Relaxed structures from a DFT study of Ag on Si's site at the 90° Shockley partial in Si (Fd-3m)

They can include metastable forms and reference structures, such as a clean host or a free molecule. Learned potentials proposed many of the starting structures, and made any amorphous part.

The defect in the dipole's cell (AgSi575, net moment 1 μB), relaxed in r2SCAN:
576
Lattice="18.8602 -18.9094 0.0129 21.0645 18.9094 -0.0214 0 0 15.3992" pbc="T T T"
Si 19.644 -16.151 0.013
Si 21.832 -15.351 0.015
Si 21.74 -12.994 0.011
Si 17.304 -12.195 0.009
Si 23.925 -12.167 0.012
Si 17.267 -9.83 0.008
Si 23.898 -9.826 0.009
Si 19.492 -9.05 0.01
Si 19.519 -6.689 0.012
Si 26.12 -6.708 0.004
Si 28.335 -5.95 0.025
Si 8.258 -5.885 0.004
Si 15.071 -5.891 0.003
Si 21.747 -5.904 0.012
Si 28.367 -3.609 0.03
Si 15.167 -3.525 0.004
Si 21.85 -3.544 0.014
Si 3.675 -2.761 0.016
Si 17.441 -2.752 0.007
Si 24.087 -2.76 0.009
Si 17.741 -0.403 0.016
Si 1.08 0.395 0.028
Si 19.981 0.399 0.001
Si 20.268 2.748 0.01
Si 7.343 2.788 0
Si 13.748 2.896 0.019
Si 29.383 3.434 0.019
Si 22.522 3.538 0.011
Si 15.957 3.61 0.011
Si 29.381 5.834 -0.002
Si 16.017 5.946 0.013
Si 22.625 5.897 0.006
Si 18.228 6.715 0.006
Si 24.872 6.666 0.008
Si 24.897 9.035 0.001
Si 11.643 9.064 -0.003
Si 18.246 9.062 0.008
Si 13.842 9.842 0.033
Si 27.131 9.821 0.008
Si 20.455 9.85 -0.001
Si 20.417 12.207 -0.003
Si 27.102 12.199 -0.004
Si 16.004 12.962 -0.004
Si 22.627 12.992 -0.007
Si 22.53 15.352 -0.009
Si 18.083 16.14 -0.008
Si 3.346 -0.401 0.078
Si 7.629 0.425 0.069
Si 13.81 12.181 0.07
Si 30.54 -2.768 0.16
Si 13.35 0.614 0.264
Si 31.044 -0.456 0.514
Si 11.136 0.616 1.254
Si 33.24 -0.557 1.661
Si 11.718 -3.423 1.804
Si 10.582 2.868 1.761
Si 16.326 -16.141 1.932
Si 18.528 -15.346 1.938
Si 18.425 -12.99 1.934
Si 25.027 -12.963 1.923
Si 13.931 -12.218 1.928
Si 20.631 -12.204 1.934
Si 13.909 -9.836 1.922
Si 20.593 -9.849 1.933
Si 27.187 -9.821 1.911
Si 22.801 -9.057 1.937
Si 29.404 -9.094 1.933
Si 9.434 -9.044 1.934
Si 16.146 -9.047 1.935
Si 29.393 -6.772 1.943
Si 16.171 -6.675 1.939
Si 22.82 -6.711 1.937
Si 9.434 -6.638 1.924
Si 18.417 -5.902 1.938
Si 25.034 -5.942 1.934
Si 11.686 -5.823 1.865
Si 25.099 -3.6 1.94
Si 4.83 -3.539 1.944
Si 18.517 -3.539 1.943
Si 20.768 -2.752 1.936
Si 33.694 -2.846 1.927
Si 14.055 -2.699 1.908
Si 27.657 -0.581 1.943
Si 21.049 -0.401 1.918
Si 23.323 0.381 1.872
Si 37.697 0.406 1.911
Si 23.636 2.73 1.921
Si 30.567 2.696 1.929
Si 4.078 2.758 1.93
Si 16.971 2.759 1.939
Si 19.199 3.548 1.936
Si 25.939 3.465 1.918
Si 32.827 3.474 1.9
Si 6.23 3.605 1.904
Si 12.715 3.731 1.923
Si 26.003 5.847 1.918
Si 19.301 5.904 1.931
Si 32.764 5.864 1.904
Si 12.737 6.038 1.934
Si 28.266 6.609 1.944
Si 14.95 6.746 1.938
Si 21.527 6.695 1.928
Si 8.345 6.766 1.865
Si 28.273 9.016 1.928
Si 14.949 9.076 1.949
Si 21.556 9.056 1.926
Si 23.783 9.84 1.923
Si 17.148 9.857 1.931
Si 17.106 12.202 1.928
Si 23.753 12.206 1.92
Si 19.301 12.993 1.921
Si 25.977 13.003 1.921
Si 19.197 15.344 1.913
Si 21.386 16.142 1.912
Si 21.071 18.502 1.921
Si 31.568 -5.956 2.022
Si 27.319 -2.884 1.974
Si 7.054 -2.709 1.952
Si 14.531 -0.371 2.01
Si 4.478 0.411 1.998
Si 16.748 0.405 1.963
Si 31.512 -3.614 2.101
Si 6.791 -0.342 2.104
Ag 29.905 0.354 2.472
Si 11.235 -0.342 3.462
Si 34.22 0.351 3.673
Si 9.472 3.682 3.696
Si 26.088 -9.079 3.846
Si 12.779 -9.029 3.841
Si 12.791 -6.629 3.821
Si 8.308 -3.391 3.849
Si 10.656 -2.649 3.751
Si 24.299 -0.419 3.825
Si 36.541 -0.41 3.775
Si 26.542 0.312 3.796
Si 1.097 0.401 3.841
Si 33.999 2.721 3.821
Si 13.689 2.784 3.829
Si 22.534 3.534 3.844
Si 36.221 3.538 3.831
Si 22.635 5.898 3.846
Si 9.453 6.006 3.766
Si 31.618 6.632 3.841
Si 24.886 6.67 3.838
Si 24.914 9.049 3.84
Si 20.444 9.839 3.85
Si 27.154 9.849 3.844
Si 20.407 12.196 3.845
Si 27.146 12.244 3.839
Si 22.616 12.982 3.842
Si 22.512 15.339 3.836
Si 18.087 16.153 3.831
Si 19.649 -16.148 3.863
Si 21.835 -15.347 3.866
Si 15.073 -13.004 3.852
Si 21.735 -12.997 3.86
Si 17.295 -12.211 3.858
Si 23.928 -12.201 3.858
Si 10.55 -9.871 3.855
Si 23.888 -9.859 3.859
Si 17.264 -9.847 3.856
Si 19.488 -9.063 3.858
Si 26.087 -6.753 3.862
Si 19.516 -6.703 3.859
Si 28.304 -6.055 3.874
Si 15.054 -5.867 3.862
Si 21.74 -5.913 3.861
Si 8.32 -5.807 3.857
Si 28.313 -3.752 3.901
Si 21.838 -3.557 3.859
Si 34.787 -3.588 3.867
Si 15.125 -3.49 3.87
Si 3.649 -2.77 3.859
Si 24.062 -2.772 3.861
Si 17.419 -2.74 3.869
Si 3.33 -0.409 3.865
Si 17.723 -0.391 3.924
Si 13.432 0.427 3.902
Si 19.995 0.396 3.875
Si 27.026 2.646 3.86
Si 20.279 2.748 3.856
Si 7.298 2.89 3.855
Si 29.389 3.316 3.912
Si 15.905 3.558 3.859
Si 29.382 5.767 3.877
Si 15.994 5.911 3.861
Si 18.21 6.693 3.854
Si 11.645 6.773 3.855
Si 18.235 9.044 3.85
Si 11.637 9.093 3.863
Si 13.849 9.836 3.875
Si 13.824 12.164 3.903
Si 16.004 12.975 3.857
Si 30.423 -2.833 4.076
Si 7.705 0.6 4.12
Si 29.769 -0.633 4.722
Si 9.909 0.606 5.123
Si 27.596 -0.658 5.628
Si 10.45 2.85 5.628
Si 11.707 -3.434 5.737
Si 33.38 -0.431 5.708
Si 37.684 0.394 5.695
Si 8.358 6.742 5.717
Si 21.093 18.508 5.735
Si 16.305 -16.154 5.78
Si 18.512 -15.359 5.788
Si 18.415 -13.001 5.786
Si 25.025 -12.95 5.797
Si 13.944 -12.204 5.776
Si 20.623 -12.214 5.787
Si 20.583 -9.86 5.787
Si 13.916 -9.829 5.765
Si 27.194 -9.836 5.766
Si 9.43 -9.051 5.78
Si 22.789 -9.073 5.783
Si 29.4 -9.075 5.803
Si 16.151 -9.047 5.778
Si 29.396 -6.756 5.817
Si 16.178 -6.679 5.777
Si 22.802 -6.731 5.788
Si 9.432 -6.649 5.779
Si 25.008 -5.969 5.787
Si 18.422 -5.906 5.782
Si 11.679 -5.832 5.759
Si 4.814 -3.557 5.774
Si 25.05 -3.641 5.796
Si 18.526 -3.546 5.782
Si 27.249 -2.94 5.802
Si 20.775 -2.754 5.785
Si 33.688 -2.79 5.785
Si 7.023 -2.712 5.765
Si 14.015 -2.694 5.818
Si 21.062 -0.404 5.792
Si 4.318 0.403 5.816
Si 16.59 0.411 5.848
Si 23.302 0.395 5.773
Si 23.615 2.742 5.775
Si 4.082 2.768 5.779
Si 16.959 2.754 5.787
Si 19.195 3.541 5.778
Si 25.9 3.5 5.761
Si 32.86 3.51 5.776
Si 6.239 3.624 5.799
Si 12.663 3.584 5.756
Si 12.706 5.929 5.765
Si 19.298 5.9 5.777
Si 25.986 5.87 5.767
Si 32.788 5.882 5.765
Si 28.245 6.631 5.778
Si 14.916 6.705 5.784
Si 21.528 6.685 5.771
Si 14.932 9.047 5.796
Si 21.555 9.047 5.771
Si 28.265 9.027 5.768
Si 17.14 9.826 5.775
Si 23.783 9.827 5.766
Si 17.109 12.17 5.768
Si 23.748 12.193 5.763
Si 19.298 12.99 5.768
Si 25.969 12.988 5.762
Si 19.201 15.348 5.758
Si 21.393 16.144 5.76
Si 31.597 -6.003 5.852
Si 31.567 -3.682 5.909
Si 6.526 -0.377 5.878
Si 14.267 -0.332 5.948
Si 30.646 2.661 5.879
Si 31.207 0.36 6.228
Si 9.814 -0.374 7.309
Si 10.405 -2.682 7.594
Si 26.711 0.325 7.595
Si 34.502 0.365 7.593
Si 9.468 3.671 7.588
Si 9.445 5.994 7.644
Si 19.646 -16.152 7.712
Si 21.833 -15.352 7.715
Si 15.074 -12.996 7.706
Si 21.741 -12.995 7.711
Si 17.295 -12.203 7.711
Si 23.926 -12.167 7.713
Si 10.549 -9.866 7.707
Si 17.261 -9.838 7.709
Si 23.898 -9.826 7.711
Si 12.784 -9.051 7.691
Si 19.486 -9.055 7.711
Si 26.106 -9.046 7.691
Si 12.812 -6.666 7.67
Si 19.513 -6.694 7.714
Si 26.123 -6.708 7.708
Si 8.256 -5.886 7.702
Si 15.068 -5.894 7.703
Si 21.739 -5.908 7.714
Si 28.337 -5.943 7.734
Si 28.379 -3.599 7.746
Si 34.799 -3.629 7.683
Si 8.181 -3.512 7.693
Si 15.165 -3.528 7.704
Si 21.836 -3.548 7.718
Si 3.673 -2.762 7.713
Si 17.438 -2.754 7.707
Si 24.066 -2.762 7.715
Si 17.74 -0.404 7.716
Si 24.411 -0.416 7.665
Si 36.715 -0.41 7.655
Si 1.082 0.394 7.72
Si 19.98 0.399 7.699
Si 20.268 2.748 7.706
Si 27.022 2.683 7.67
Si 34.02 2.705 7.7
Si 7.343 2.786 7.699
Si 13.75 2.896 7.718
Si 29.333 3.426 7.724
Si 22.522 3.538 7.701
Si 36.228 3.549 7.695
Si 15.958 3.612 7.709
Si 29.363 5.821 7.706
Si 16.017 5.949 7.711
Si 22.624 5.897 7.7
Si 31.609 6.642 7.687
Si 11.649 6.735 7.687
Si 18.229 6.715 7.703
Si 24.872 6.664 7.696
Si 24.896 9.034 7.695
Si 11.645 9.056 7.697
Si 18.245 9.062 7.704
Si 13.849 9.825 7.73
Si 20.455 9.849 7.696
Si 27.131 9.816 7.696
Si 20.416 12.205 7.693
Si 27.102 12.195 7.689
Si 16.015 12.945 7.69
Si 22.627 12.99 7.69
Si 22.529 15.349 7.686
Si 18.097 16.135 7.686
Si 3.346 -0.403 7.773
Si 7.628 0.423 7.769
Si 13.824 12.156 7.763
Si 30.59 -2.848 7.865
Si 13.353 0.614 7.964
Si 31.151 -0.612 8.398
Si 11.138 0.615 8.953
Si 33.351 -0.604 9.377
Si 11.718 -3.422 9.503
Si 10.583 2.866 9.46
Si 16.332 -16.144 9.629
Si 18.532 -15.345 9.636
Si 18.428 -12.989 9.632
Si 25.027 -12.965 9.623
Si 13.9 -12.253 9.628
Si 20.634 -12.2 9.633
Si 13.893 -9.861 9.622
Si 20.598 -9.844 9.632
Si 27.187 -9.827 9.611
Si 16.132 -9.061 9.635
Si 29.405 -9.103 9.632
Si 9.431 -9.039 9.632
Si 22.805 -9.047 9.636
Si 29.399 -6.785 9.641
Si 16.163 -6.685 9.639
Si 22.83 -6.697 9.636
Si 9.433 -6.635 9.622
Si 18.409 -5.907 9.639
Si 25.044 -5.917 9.632
Si 11.685 -5.821 9.563
Si 25.13 -3.566 9.636
Si 4.828 -3.541 9.642
Si 18.51 -3.543 9.645
Si 33.744 -2.898 9.632
Si 20.758 -2.753 9.639
Si 14.056 -2.698 9.608
Si 21.034 -0.4 9.627
Si 27.594 -0.441 9.606
Si 23.298 0.389 9.586
Si 37.716 0.405 9.6
Si 23.622 2.737 9.623
Si 4.079 2.756 9.629
Si 16.974 2.761 9.639
Si 32.736 3.385 9.614
Si 19.203 3.548 9.636
Si 25.916 3.486 9.617
Si 6.23 3.602 9.603
Si 12.717 3.729 9.623
Si 32.724 5.801 9.607
Si 19.301 5.905 9.631
Si 25.991 5.863 9.619
Si 12.74 6.035 9.634
Si 28.25 6.633 9.641
Si 14.952 6.744 9.64
Si 21.529 6.694 9.627
Si 8.345 6.761 9.564
Si 28.267 9.03 9.625
Si 21.556 9.055 9.625
Si 23.783 9.836 9.621
Si 17.152 9.851 9.631
Si 17.113 12.194 9.629
Si 23.752 12.203 9.619
Si 19.306 12.989 9.621
Si 25.976 13.001 9.617
Si 19.204 15.339 9.612
Si 21.391 16.14 9.611
Si 21.083 18.5 9.616
Si 31.589 -6.012 9.725
Si 27.346 -2.798 9.667
Si 7.051 -2.71 9.651
Si 14.534 -0.37 9.711
Si 4.474 0.408 9.697
Si 16.753 0.406 9.665
Si 30.384 2.645 9.708
Si 14.953 9.072 9.653
Si 31.569 -3.689 9.79
Si 6.788 -0.343 9.804
Si 29.788 0.342 10.01
Si 11.236 -0.341 11.161
Si 34.29 0.349 11.364
Si 9.472 3.68 11.396
Si 15.073 -13.005 11.547
Si 26.089 -9.076 11.542
Si 12.778 -9.026 11.538
Si 12.791 -6.627 11.519
Si 8.307 -3.389 11.549
Si 10.656 -2.647 11.45
Si 24.296 -0.408 11.537
Si 36.585 -0.412 11.475
Si 1.095 0.4 11.544
Si 26.517 0.363 11.504
Si 34.003 2.712 11.507
Si 13.691 2.784 11.53
Si 36.223 3.539 11.521
Si 9.454 6.004 11.466
Si 31.612 6.642 11.538
Si 24.883 6.673 11.547
Si 24.912 9.051 11.544
Si 27.15 9.858 11.545
Si 20.408 12.195 11.548
Si 27.143 12.25 11.539
Si 22.617 12.981 11.543
Si 22.511 15.338 11.538
Si 18.101 16.147 11.537
Si 19.654 -16.148 11.56
Si 21.838 -15.346 11.565
Si 21.738 -12.995 11.559
Si 17.295 -12.21 11.554
Si 23.929 -12.199 11.557
Si 10.549 -9.865 11.551
Si 23.89 -9.856 11.556
Si 17.265 -9.846 11.554
Si 19.49 -9.06 11.556
Si 19.519 -6.7 11.557
Si 26.089 -6.749 11.555
Si 28.304 -6.048 11.56
Si 15.053 -5.866 11.561
Si 21.743 -5.907 11.559
Si 8.319 -5.803 11.556
Si 28.323 -3.742 11.57
Si 21.842 -3.551 11.557
Si 34.809 -3.609 11.583
Si 15.125 -3.489 11.57
Si 3.649 -2.772 11.56
Si 24.068 -2.762 11.555
Si 17.417 -2.739 11.57
Si 3.329 -0.411 11.568
Si 17.724 -0.389 11.63
Si 13.432 0.427 11.602
Si 19.997 0.398 11.588
Si 20.28 2.75 11.562
Si 26.993 2.693 11.576
Si 7.298 2.888 11.554
Si 29.324 3.44 11.644
Si 22.535 3.536 11.554
Si 15.907 3.559 11.561
Si 29.358 5.833 11.593
Si 15.996 5.912 11.564
Si 22.634 5.9 11.55
Si 18.212 6.693 11.556
Si 11.646 6.769 11.555
Si 18.236 9.044 11.554
Si 11.64 9.088 11.563
Si 13.853 9.826 11.586
Si 20.446 9.838 11.552
Si 13.833 12.152 11.621
Si 16.015 12.959 11.566
Si 30.455 -2.874 11.719
Si 7.703 0.598 11.82
Si 29.891 -0.624 12.194
Si 9.908 0.606 12.823
Si 27.704 -0.627 13.247
Si 10.449 2.849 13.329
Si 11.707 -3.431 13.436
Si 33.436 -0.415 13.383
Si 37.685 0.396 13.412
Si 8.359 6.744 13.415
Si 21.093 18.508 13.446
Si 16.314 -16.15 13.47
Si 18.519 -15.355 13.482
Si 18.419 -12.996 13.482
Si 25.026 -12.949 13.495
Si 13.952 -12.194 13.47
Si 20.627 -12.209 13.484
Si 20.589 -9.854 13.484
Si 13.921 -9.821 13.461
Si 27.195 -9.833 13.462
Si 22.796 -9.064 13.48
Si 29.402 -9.071 13.497
Si 9.431 -9.043 13.478
Si 16.155 -9.041 13.476
Si 16.182 -6.675 13.475
Si 22.813 -6.718 13.484
Si 29.396 -6.75 13.505
Si 9.432 -6.643 13.477
Si 25.022 -5.95 13.479
Si 18.426 -5.902 13.481
Si 11.68 -5.828 13.457
Si 4.814 -3.556 13.476
Si 25.079 -3.616 13.482
Si 18.531 -3.544 13.482
Si 27.287 -2.908 13.472
Si 20.781 -2.751 13.485
Si 33.685 -2.782 13.479
Si 7.024 -2.712 13.466
Si 14.015 -2.692 13.518
Si 21.078 -0.402 13.504
Si 4.316 0.403 13.518
Si 23.326 0.395 13.495
Si 23.62 2.746 13.49
Si 30.65 2.714 13.529
Si 4.082 2.768 13.479
Si 16.959 2.754 13.488
Si 19.195 3.542 13.482
Si 25.903 3.505 13.498
Si 32.876 3.529 13.457
Si 6.239 3.625 13.498
Si 12.662 3.584 13.456
Si 12.706 5.93 13.466
Si 19.299 5.901 13.48
Si 25.985 5.877 13.483
Si 32.797 5.898 13.456
Si 14.916 6.704 13.489
Si 21.528 6.687 13.476
Si 28.236 6.667 13.494
Si 14.933 9.046 13.508
Si 21.556 9.048 13.474
Si 28.26 9.051 13.476
Si 17.141 9.825 13.482
Si 23.783 9.828 13.471
Si 17.11 12.169 13.481
Si 23.748 12.194 13.466
Si 19.298 12.991 13.473
Si 25.97 12.989 13.465
Si 19.202 15.348 13.468
Si 21.394 16.144 13.466
Si 31.59 -5.977 13.555
Si 31.549 -3.645 13.616
Si 6.525 -0.377 13.58
Si 14.266 -0.331 13.648
Si 16.588 0.411 13.55
Si 31.259 0.412 13.744
Si 9.814 -0.374 15.008
Si 10.405 -2.682 15.294
Si 26.851 0.29 15.304
Si 34.476 0.388 15.31
Si 9.467 3.674 15.287
Si 9.444 5.997 15.343
Si 15.085 -12.982 15.401
Si 10.555 -9.853 15.403
Si 12.791 -9.043 15.388
Si 26.105 -9.046 15.388
Si 12.815 -6.659 15.368
Si 34.775 -3.607 15.393
Si 8.182 -3.512 15.394
Si 24.487 -0.421 15.368
Si 36.693 -0.406 15.369
Si 27.073 2.663 15.385
Si 34.044 2.739 15.381
Si 36.251 3.563 15.382
Si 11.648 6.741 15.386
Si 31.625 6.658 15.381
